Simulation summary

TASK on r2SCAN geometries predicts that the monoclinic β polymorph of Ga2O3 (C2/m) with Ga-site Hf doping (site fraction 4.17%, dopant density 1.6×10²¹/cm³) (r2SCAN cell dimensions of the dopant-free crystal, periodic neutral dopants on 6-coordinate sites with O ligands, local point group m, spin-orbit effects excluded) (remark: not checked against measurements) has an impurity potential seen by electrons 1.21 eV from EC at a crystal momentum transfer of 0.67 Å⁻¹ (rms matrix element × V_cell) of 7 eV Å³. r²SCAN predicts that P-substituted 4H-SiC (P63mc, 6.25% of Si atoms replaced, dopant density 3.0×10²¹ cm⁻³) (neutral impurity under periodic boundary conditions, cubic-like (k) site surrounded by 4 C, site-symmetry group 3m, cell held at the undoped r2SCAN lattice, without spin-orbit coupling) (remark: not checked against measurements; another form is close in energy, and other methods may prefer it) has an impurity potential seen by electrons 0.00 eV from EC at a crystal momentum transfer of 1.18 Å⁻¹ (rms matrix element × V_cell) of 17 eV Å³. r²SCAN predicts that W-substituted InGaZnO4 (R3m, 11.1% of the Ga sublattice, 1.4×10²¹ cm⁻³) (gallium and zinc occupying different crystal layers, neutral dopant superlattice, r2SCAN cell parameters of the undoped host, site symmetry m (Cs), SOC excluded) (remark: not checked against measurements; another form is close in energy, and other methods may prefer it) has an impurity potential seen by electrons 1.51 eV from EC at a crystal momentum transfer of 0.73 Å⁻¹ (rms matrix element × V_cell) of 57 eV Å³. r²SCAN predicts that ZnO (P63mc) with Ca on 6.25% of the Zn sites (2.6×10²¹ cm⁻³) (periodic array of neutral dopants, at the undoped r2SCAN lattice, no spin-orbit coupling) (remark: not checked against measurements) has an impurity potential seen by electrons 1.05 eV from EC at a crystal momentum transfer of 0.60 Å⁻¹ (rms matrix element × V_cell) of 38 eV Å³.